First-principles data

| formula | symmetry | system | functional | remark | result | observed |
|---|---|---|---|---|---|---|
| Au5La4Y | P4/mmm, no. 123 | (110)-oriented surface, 10.4 Å thick film | SevenNet-0 (machine-learned potential) | - | surface energy 0.5 J m-2 | - |
| Si2TiZr2 | P4/mbm, no. 127 | - | HSE06 | - | mean density of states in a window of roughly ±0.2 eV centred on EF 0.646 states/eV per atom | - |
| Ta2WMoO11 | R3m | sheet, 1 layer | HSE06 | - | calculated minimum direct energy gap 4.313 eV | - |
| S3Se4TeZn8 | P3m1, no. 156 | Ga-for-Zn substitution (Ga_Zn) (site 2 of 8), 1-in-24 replacement | HSE06 | doubtful: it includes the strain energy of another functional's geometry | ΔE_sub 1.9 eV | - |
| Si3CSn2 | Cm | (010) surface, 3.8 Å film | r²SCAN+SOC | - | calculated energy gap 0.8 eV | - |
| Ag4Al5 | P-1, no. 2 | (100)-oriented surface, 16.1 Å thick film | HSE06 | - | calculated energy gap 0.0 eV | - |
| Al5In | P4/mmm, no. 123 | (110)-oriented surface, 6.3 Å thick film | LDA | doubtful: it includes the strain energy of another functional's geometry | surface energy 0.9 J m-2 | - |
| NbVS5 | P21/m | sheet, 1 layer | r²SCAN+D3(BJ)-ATM | - | workfunction 4.9 eV | - |
| Hf3ZrS2Se6 | - | neutral Hf vacancy (site 3 of 3) in a sheet, 36-atom cell | HSEsol | - | calculated largest eigenvalue gap in the neighborhood of the Fermi level 1.749 eV; calculated HOMO-LUMO gap 1.749 eV | - |
| InNb3 | P4/mmm, no. 123 | - | PBEsol | - | elastic tensor component C33 196.6 GPa; elastic tensor component C44 73.19 GPa; Poisson's ratio (Voigt–Reuss–Hill average) 0.321; polycrystalline longitudinal sound velocity 5.181 km/s; vt (polycrystal) 2.662 km/s; Debye temperature from elastic constants 336.6 K | - |
| ordered WS1.5Te0.5 | - | vanadium-for-W substitution (next to 5 S and 1 Te) in a sheet, 1-in-12 replacement | HSE06 | doubtful | CBM depth below vacuum 5.6 eV | - |
| Ag2Co5CuNi4 | Cm, no. 8 | - | r2SCAN | doubtful: the cells may differ in a second way, such as a distortion that only some of them made, so their differences needn't come from the stated change | enthalpy of mixing ΔH_mix from the Cm end members Co5Ni4Cu3 and Co5Ni4Ag3 48.04 meV per atom | - |
| Ge2Sb3ScTe8 | Cm, no. 8 | free-standing 2D crystal, 1L | HSE06 | - | calculated energy gap 0.2 eV | - |
| CdPbS2 | C2/m, no. 12 | - | rev-vdW-DF2 | doubtful: the cell and its end members may not have kept one structure | enthalpy of mixing ΔH_mix from the Fm-3m end members PbS and CdS 17.33 meV per atom | - |
| S4TeZr | P2/m, no. 10 | free-standing 2D crystal, N = 3 layers | rVV10 | - | cleavage energy Ecl 0.4 J m-2 | - |
| NbCrN | P4/nmm | - | r2SCAN | - | a-axis lattice constant 3.007 Å; lattice constant c 7.364 Å | a = 3.037, c = 7.391 Å (Z-phase) |
| Br4CaRb2 | C2/m, no. 12 | (001)-oriented surface, 8.1 Å thick film | r²SCAN+rVV10+SOC | doubtful: it includes the strain energy of another functional's geometry | surface energy 0.2 J m-2 | - |
| MoTaW6 | P4/mmm, no. 123 | Zr-for-Ta substitution (Zr_Ta), 1-in-4 replacement | r2SCAN | - | mean density of states in a window of roughly ±0.4 eV centred on EF 0.388 states/eV per atom | - |
| CdHgMg3SeTe4 | Cm, no. 8 | - | PBEsol | - | Hill shear modulus 12.69 GPa; VRH Young's modulus 34.37 GPa; highest Gamma-point phonon wavenumber of the calculated cell 278.9 1/cm; enthalpy of mixing ΔH_mix from the Imm2 end members Cd4HgSeTe4 and Mg4HgSeTe4 -2.922 meV per atom; Poisson's ratio (Voigt–Reuss–Hill average) 0.355; polycrystalline longitudinal sound velocity 3.353 km/s | - |
| Au6GaMg5 | C2/m, no. 12 | neutral antisite Mg on the Au sublattice (Mg_Au) (next to 6 Au, 1 Ga and 7 Mg), supercell size: 24 atoms, reference: pure elements | mBEEF | doubtful: it includes the strain energy of another functional's geometry | formation enthalpy 0.6 eV | - |
| V3GaN | Cmcm | - | PBEsol | - | ΔHf -0.8 eV/atom | - |
| In6GaSb7 | P1 | neutral O interstitial, 28-atom cell, from the pure elements | r²SCAN+rVV10 | doubtful: it includes the strain energy of another functional's geometry | formation enthalpy -1.7 eV | - |
| MgNiO3 | R-3 | neutral Mg-on-Ni antisite, 40-atom cell | LDA | - | calculated largest eigenvalue gap in the neighborhood of the Fermi level 0.906 eV; calculated HOMO-LUMO gap 0.000 eV | - |
| AgCa2Cl6Li | R3, no. 146 | - | TASK | - | calculated largest eigenvalue gap in the neighborhood of the Fermi level 5.794 eV; calculated HOMO-LUMO gap 5.794 eV | - |